Calculated properties

The (01-11) surface of Sc9Cd3O2 [P-3m1] was studied in r²SCAN, where its surface energy equals 1.33 J/m². The (10-1) face of monoclinic Ag2O4SiZn [Pc] was studied in r2SCAN+rVV10, where its surface energy equals 1.01 J/m². Within r2SCAN+rVV10, the (001) face of tetragonal MgTe4Y5 [I4/m] is found to have a surface energy of 0.67 J/m². Within r²SCAN, the (101) face of tetragonal Ag8Al4Sr [I4/mmm] is found to have a surface energy of 0.98 J/m². The (210) face of orthorhombic B2MoNi [Pnma] (no spin) was studied in r²SCAN, where its surface energy equals 2.52 J/m². The (11-2) surface of GdPdSi3 [P2/m] was studied in r2SCAN+rVV10, where its surface energy equals 1.38 J/m². The (112) face of tetragonal FMnPSr [P4/nmm] was studied in r²SCAN, where its surface energy equals 1.02 J/m². Within r²SCAN, the (001) face of tetragonal BC2Y2 [I4/mmm] is found to have a surface energy of 1.70 J/m². Within r²SCAN, the (101) face of orthorhombic LaMg4Ni [Pmma] (no spin) is found to have a surface energy of 0.91 J/m². Within r²SCAN, the (01-12) surface of Fe3GaC [Pm-3m] is found to have a surface energy of 2.24 J/m². Within r²SCAN, the (10-10) face of hexagonal scandium oxysulfide [P63/mmc] is found to have a surface energy of 0.93 J/m². The (10-2) face of monoclinic InSr3Zn [P21/m] was studied in r²SCAN, where its surface energy equals 0.50 J/m². The (130) surface of Ca4ZnO5 [I4] was studied in r²SCAN, where its surface energy equals 0.73 J/m². The (032) surface of Ag2ZnSiS4 [Pc] was studied in r2SCAN+rVV10 (remark: perhaps lowered by a distortion), where its surface energy equals 0.50 J/m². Within r2SCAN+rVV10, the (001) face of orthorhombic Sb3Te [Cmcm] is found to have a surface energy of 0.37 J/m². The (110) face of orthorhombic NSc3Si [Cmcm] was studied in r²SCAN, where its surface energy equals 1.49 J/m². The (11-24) face of hexagonal BBa3O3Sb [P63/mmc] was studied in r2SCAN+rVV10, where its surface energy equals 0.80 J/m². Within r2SCAN+rVV10, the (11-20) surface of CaCdSeS [P3m1] is found to have a surface energy of 0.54 J/m². Within r²SCAN, the (110) face of orthorhombic AlCdCuS3 [C2221] is found to have a surface energy of 0.50 J/m². Within r²SCAN, the (110) face of cubic Cu13Mn3 [Im-3m] is found to have a surface energy of 1.73 J/m². The (102) surface of IrCu2Al7 [P4/mnc] was studied in r²SCAN, where its surface energy equals 1.49 J/m². The (10-10) face of hexagonal GaNTiV [P63mc] was studied in r²SCAN, where its surface energy equals 1.65 J/m². Within r²SCAN, the (10-17) face of rhombohedral Co8Hf2NbSc [R3m] is found to have a surface energy of 2.46 J/m². Within r²SCAN, the (10-14) face of rhombohedral F4La2Se [R-3m] is found to have a surface energy of 0.69 J/m². Within r2SCAN+rVV10, the (001) surface of Mg2PtO4 [P4322] is found to have a surface energy of 1.94 J/m². The (101) face of monoclinic C3Mo2Zr2 [C2/m] was studied in r²SCAN, where its surface energy equals 2.22 J/m². The (010) surface of Cu2MgSiTe3S [Cm] was studied in r2SCAN+rVV10, where its surface energy equals 0.63 J/m². The (31-1) face of monoclinic Ba3LaO4 [C2/m] was studied in r²SCAN, where its surface energy equals 0.44 J/m². The (112) face of tetragonal Al8CoZr2 [P4/mmm] (no spin) was studied in r²SCAN, where its surface energy equals 1.56 J/m². Within r2SCAN+rVV10, the (010) face of orthorhombic ordered HgSe0.25S0.75 [Pmn21] is found to have a surface energy of 0.31 J/m². The (21-31) face of rhombohedral Ge5Mn12 [R32] was studied in r²SCAN, where its surface energy equals 1.28 J/m². The (331) surface of Heusler Ni2HfAl [Fm-3m] (no spin) was studied in r²SCAN, where its surface energy equals 2.14 J/m².